Computed values

HSE06 on r2SCAN geometries run on am-InGaZnO4, Ga atom (bonded to 5 O; to 4 O without the defect; 3.22 Å from the defect) at an O vacancy holding one H (charge +1; as H on metal; the missing O was bonded to 2 Ga and 2 Zn; nearest metals Zn at 1.7 Å, Ga at 1.7 Å, Ga at 2.3 Å, Zn at 2.6 Å and Zn at 3.6 Å) (remark: such values missed their lab check; a learned potential made the glass) finished: C_Q (e²qQ/h) of ⁷¹Ga = 30.8 MHz